Simulation summary

LAK on r2SCAN geometries gives a Ga atom (neighbours O at 1.81, 1.84 and 1.88 Å; nearest metal Zn at 2.93 Å; 1.62 Å from the defect) with the most spin in its sphere at an O vacancy (charge +1; the missing O was bonded to 1 In, 1 Ga and 2 Zn; nearest metals Ga at 1.6 Å, Zn at 1.8 Å, In at 2.6 Å, Zn at 2.8 Å and Ga at 3.4 Å) in amorphous multicomponent oxide with In, Ga and Zn cations in a mole ratio of 1:3:2 (remark: a learned potential made the glass; this form is never the stable one in HSE06) a s-projected atomic spin population (PAW sphere) of 0.110 electrons, a np↑ − np↓ within the atomic PAW sphere of 0.112 electrons and a net spin of d character in the atom's projector augmented-wave sphere of 0.003 electrons.

r2SCAN+rVV10 predicts that a freestanding Hf0.5Zr0.5O2 membrane with (011) faces and 8 cation layers, derived from the polar oIII polymorph (Pca2_1) (1 F⁻ added at the positive polar surface and 1 F replacing O at the negative one per 75 Å², 1×2 in-plane supercell, polar c axis, Hf planes alternating with Zr planes) (remark: not checked against measurements) has a mean bond length of oxygen with 4 cation neighbours on the positively polarised face of 2.20 Å and a mean QTAIM charge of O with 4 nearest-neighbour cations at the polarisation's positive face of -1.36 e.

ωB97M-V/SMD//B3LYP-D4 gives the second transition state in the aqueous cleavage of the In-O bond of In(OH)2(H2O)-OGa(OH)2(H2O) (a cluster model of an oxide of In, Ga, Zn or Sn, such as IGZO or ITO) by H3PO4 (3 further explicit waters, etchant at 1 mol/L, a path on which the metal first binds the new group; at this point: 2 H transfers) a Wiberg bond index of the In–O bond to the leaving group of 0.37, an IAO-derived charge of the indium center of 1.60 e and a net atomic charge of the leaving O from IAO population analysis of -0.87 e.

DFT (r2SCAN) gives an O atom (bonded to 2 In and 1 Zn; 2.66 Å from the defect) at an O vacancy holding one H (charge -1; as H on metal; the missing O was bonded to 3 In; nearest metals In at 2.0 Å, In at 2.2 Å, In at 2.3 Å, Ga at 3.2 Å and Zn at 3.6 Å) in a-InGaZnO4 at a low density of 4.75 g/cm³ (remark: such values missed their lab check; a learned potential made the glass; it may ionize in a larger cell; metals trap two of the electrons, and in HSE06 such forms are almost never as stable as charge +1) a ¹⁷O quadrupole coupling constant (C_Q) of 4.41 MHz and an EFG asymmetry parameter η of 0.21.

PBEsol on rescaled r2SCAN geometries gives cleavage fracture on (001) planes in In (space group #139) (body-centred tetragonal structure, cut between atomic planes 2.52 Å apart) (remark: not checked against measurements; in r2SCAN the structure is unstable, or nearly so, even before it's strained) a work of cleavage into two relaxed (1×1) surfaces of 0.913 J/m2, an ideal work of separation W_sep to create two unrelaxed surfaces of 0.910 J/m2 and a critical stress σc for rigid cleavage, estimated at the r²SCAN peak-stress opening of 5.15 GPa.

DD-PBE0 on HSE06 geometries gives a fluorine interstitial in bixbyite In2O3 (q = 0, S = 1/2, approximately C1 symmetry) a spin population summed over all F atoms of 0.07 electrons, a spin population summed over all In atoms of -0.02 electrons and a spin population summed over all O atoms of 0.94 electrons.

DFT (r2SCAN) predicts that SrNiGe2 (space group Cmcm) (r2SCAN structure, axes c < a < b) has a G/A (ballistic) across (001) of 0.679 ×10¹⁵ S/m², a G/A (ballistic) across (100) of 0.549 ×10¹⁵ S/m², a G/A (ballistic) across (010) of 0.373 ×10¹⁵ S/m², a G/A (ballistic) across (110) of 0.545 ×10¹⁵ S/m², a G/A (ballistic) across (101) of 0.609 ×10¹⁵ S/m² and a G/A (ballistic) across (011) of 0.667 ×10¹⁵ S/m².

PBEsol (partly with r2SCAN force constants) + T-matrix and Boltzmann transport gives a carbon substitutional on oxygen in α-Al2O3 (defects of charge -2, no scattering by free electrons or holes, mean over crystal directions) (remark: the same calculation in r2SCAN missed its lab check on dopants that give free carriers; the defect's scattering is probably a little low; the change in the bonds probably reaches beyond the atoms calculated) a critical defect concentration for a 10% drop in κL at room temperature of 6.7e+19 cm^-3.

transition-state theory on optB88-vdW//r2SCAN+rVV10 gives methoxo(methyl)bis(methylcyclopentadienyl)hafnium adsorbed on a full inhibitor layer of pyridine (bound by pyridine → pyridine*; 2.5 per nm²), less one molecule per cell, on clean (0001) facet of Ru (cell footprint 1.57 nm², gas pressure set to 10 Pa) (remark: not checked against measurements; with estimated vibrations) a log10 θ_mol,eq (fractional, non-reactive) at 250 °C of -4.1.

LAK on r2SCAN geometries predicts that an In atom (bonded to 5 O; 3.03 Å from the defect) at interstitial H (charge +1; as a hydroxyl; nearest metals In at 2.7 Å, In at 2.8 Å, In at 2.8 Å, In at 3.0 Å and In at 3.0 Å) in amorphous In-Ga-O with In:Ga = 3:1 (remark: such values missed their lab check, which had only other elements; a learned potential made the glass; includes a lasting rearrangement of the glass) has a C_Q (e²qQ/h) of ¹¹⁵In of 122 MHz.

RPBE//rev-vdW-DF2 predicts that CHC(a) → C2(a) + H(a) on the Al-terminated (110) face of Al3Ti (remark: not checked against measurements) has a reaction energy relative to isolated adsorbed species, without coadsorbate interactions of 0.53 eV.

hybrid DFT (HSE06) gives Pt substitutional at the Se site of freestanding single-layer 2H-WSe2 (remark: such sites, shapes and spins missed their lab check) a spin magnetic moment per supercell, charge state 0 of 0.0 μ_B, a distance from Pt to the nearest W atom, charge state q = 0 of 2.62 Å, a net Bader charge of Pt in the 0 charge state of -0.55 e, a spin magnetic moment per supercell, charge state -1 of 1 μ_B, a distance from Pt to the nearest W atom, charge state q = -1 of 2.58 Å and a net Bader charge of Pt in the -1 charge state of -0.62 e.